Q: What does DFT-r2SCAN give for Ga2AlAs3 (P21)?
A: The lattice parameter along the a axis is 4.001 Å, the unit-cell parameter b is 6.588 Å and the lattice parameter c is 10.57 Å.

Task: estimate the DFT-PBEsol result for a nitrogen-on-oxygen substitution (site 2 of 4) in HZO (P21) (12.5% N).
Answer: total spin magnetic moment of the cell 1 Bohr magnetons

Task: estimate the DFT-PBE result for a 2D sheet of BeSiCS (remark: doubtful).
Answer: VBM depth below vacuum 4.87 eV

Task: estimate the PBEsol+D3(BJ) result for a (11-20) slab of GaAlO3 (R3c) (7.3 Å film).
Answer: conduction band minimum below the vacuum level 4.81 eV

Task: estimate the DFT-PBEsol result for a (110) film of PdAu (about 10 Å thick ({100} on the underlying cubic axes), with Pt for the outermost Au).
Answer: average nearest-neighbour interatomic distance 2.748 Å, geometric thickness (center to center of the outermost atoms) 7.912 Å and substituent–host nearest-neighbor distance in the film 2.709 Å

Q: What does HSE03 give for a 2D sheet of Ga4SeS3 (Cm) (1 layer) (remark: doubtful)?
A: The VBM depth below vacuum is 6.54 eV.

Task: estimate the DFT (LDA) result for In3P2As (P3m1).
Answer: calculated gap between the highest occupied and lowest unoccupied levels 0.000 eV

Q: What does DFT-r2SCAN give for a neutral arsenic vacancy defect in antimony arsenide (R3m) (32-atom cell)?
A: The average outward displacement of the defect's nearest neighbors is -0.116 Å and the displacement d_max of the most displaced host atom is 0.116 Å.

Task: estimate the MACE-MPA-0+D3(BJ) (machine-learned potential) result for a neutral lithium interstitial in Sc2GaN3 (P-3m1) (under -0.5% of biaxial strain in the (0001) plane ({111} on the underlying cubic axes), 24-atom cell, from the pure elements).
Answer: defect formation energy 2.19 eV

Task: estimate the DFT-PBE result for a 2D sheet of YZrCl2 (remark: doubtful).
Answer: E_vac − E_F 4.89 eV

Task: estimate the DFT-PBEsol result for a (0001) slab of alpha-quartz germanium oxide (7.6 Å film).
Answer: VBM depth below vacuum 8.23 eV

Q: What does HSE06@PBE give for a selenium-on-chlorine substitution (next to 4 Bi, 4 Cl, 4 F and 1 Na) in NaBiF2Cl2 (P4mm) (1 in 8)?
A: The calculated largest gap near E_F is 1.756 eV, the calculated gap between the highest occupied and lowest unoccupied levels is 1.403 eV, the total spin magnetic moment of the cell is 1 Bohr magnetons and the maximum atom-resolved spin moment is 0.319 Bohr magnetons.

Task: estimate the WC result for the (11-20) surface of GaAlP2 (R3m) (7.8 Å film).
Answer: conduction band minimum below the vacuum level 4.15 eV

Task: estimate the PET-OMAD-S (machine-learned potential) result for W substituting for Ti in Hf2ZrTiN4 (P2/m) (1 in 4).
Answer: energy of substitution 3.68 eV

Task: estimate the DFT-PBEsol result for a (11-20) slab of Zn5S2Te3 (R3m) (6.1 Å film).
Answer: VBM depth below vacuum 5.48 eV

Q: What does HSE06@PBE give for a (010) slab of SnGe4Se2Te3 (Cm) (4.1 Å film) (remark: doubtful)?
A: The calculated lowest direct bandgap is 1.031 eV.

Task: estimate the PET-OMat-S (machine-learned potential) result for a (001) slab of iron monoboride (Cmcm) (7.4 Å film).
Answer: γ_surf 3.03 J m-2

Task: estimate the HSE06@PBE result for the (11-20) surface of CdZn2Te3 (P3m1) (6.7 Å film).
Answer: calculated electronic band gap 2.35 eV

Task: estimate the r2SCAN+rVV10 result for 3R-WS2 (R3m).
Answer: calculated largest gap near E_F 1.159 eV and calculated gap between the highest occupied and lowest unoccupied levels 1.159 eV
Measurements on it find an optical gap of 2.07 eV (3R).

Task: estimate the PBE0@PBE result for GaAlN2 (R-3m).
Answer: calculated electronic band gap 4.10 eV

Task: estimate the r2SCAN+rVV10 result for 4H-SiC (P63mc).
Answer: calculated largest gap near E_F 2.565 eV and calculated gap between the highest occupied and lowest unoccupied levels 2.565 eV
Experimentally, SiC (P63mc) has a band gap of 3.26 eV (4H, below 5 K).

Q: What does PET-OMat-S (machine-learned potential) give for a (001) slab of MgCuAl2 (Cmcm) (14.1 Å film)?
A: The γ_surf is 1.35 J m-2.

Task: estimate the SevenNet-0+D3(BJ) (machine-learned potential) result for Na2H8AsPO10 (Pm).
Answer: isotropic aggregate V_S 2.560 km/s and Debye temperature from elastic wave velocities 396.2 K

Task: estimate the DFT-PBE result for a germanium-on-boron substitution in a sheet of boron arsenide (1 in 16).
Answer: total spin magnetic moment of the cell 1 Bohr magnetons and maximum atom-resolved spin moment 0.060 Bohr magnetons